## Ag (Fm-3m), (001) surface, 10.1 Å film
rev-vdW-DF2 results
remark: doubtful: it includes the strain energy of another functional's geometry
surface energy: 1.06 J/m²
experiment: Ag (Fm-3m): mean surface energy = 1.14 J/m² (crystal-vapour)

## orthorhombic nickel germanide(1 0 0) (Pnma), 10.6 Å film
DFT (LDA) results
work function: 4.62 eV

## AlBP₂(1 0 0) (C2/m), 17.6 Å film
PBE+D3 results
remark: doubtful: it includes the strain energy of another functional's geometry
surface energy: 0.94 J/m²

## ReTa (Cmmm)
DFT (LDA) results
lattice constant a: 3.145 Å
lattice constant b: 4.517 Å
lattice constant c: 4.396 Å

## NiCo₂Si₆(1 0 0) (Immm), 5.7 Å film
DFT-PBE results
work function: 4.88 eV

## titanium monosulfide, slab model of the (112̄0) surface, about 8 Å thick, with Se for the outermost S
BLYP results
magnetic moment: 0.00 μB per atom

## HfSi₂N₄ (Pm), neutral N vacancy (site 2 of 8), 28-atom cell, from the pure elements
DFT (LDA) results
formation energy: 3.85 eV

## Co₃FeMn₄V₄Ti₄ (I4mm)
SevenNet-0 (machine-learned potential) results
volume: 12.4 Å³ per atom

## ordered KTa₀.₅Nb₀.₅O₃ (Fm3̄m), Na atom occupying a K lattice site, 1 in 8
DFT-r2SCAN results
remark: doubtful: the cell's symmetry or starting geometry may have kept it from a lower structure
mean distance from the doped site to its 12 nearest neighbours: 2.800 Å

## ordered PtS₀.₂₅Se₁.₅Te₀.₂₅ (P3m1), As atom occupying a Se lattice site (site 3 of 6), 1 in 24
PBE+D3(BJ) results
substitution energy: 0.16 eV

## ZnHgCdTe₃ (P3m1), neutral Te vacancy (next to 1 Cd and 3 Hg), 24-atom cell
DFT-PBE results
calculated widest gap near the Fermi level: 0.785 eV
calculated gap between filled and empty levels: 0.785 eV

## CuInPI (R3m), (11-20) surface, 10.3 Å film
DFT (LDA) results
electron affinity: 4.26 eV

## beta-silicon nitride (P6₃/m), O atom occupying a N lattice site (site 2 of 2), 1 in 16
DFT-PBE results
lattice constant a: 7.620 Å
lattice constant c: 2.981 Å
mean distance from the doped site to its 3 nearest neighbours: 1.818 Å
change in volume per atom: 0.810 %

## NiPtZr₂ (P2₁/m)
DFT-PBE results
formation energy: -0.77 eV per atom

## hexagonal molybdenum disilicide(112̄0), 8.4 Å film
DFT-r2SCAN results
calculated band gap: 0.00 eV

## In₇Pt₃ (Im3̄m)
DFT (LDA) results
density of states within about 0.4 eV of the Fermi level: 0.269 states/eV per atom